Simulation summary

According to HSE, Li4TiSnN4 (C2/m) (remark: doubtful: it includes the strain energy of another functional's geometry) has an E_mix (ref. Li₂TiN₂ and Li₂SnN₂, both P-3m1) of 59.22 meV per atom.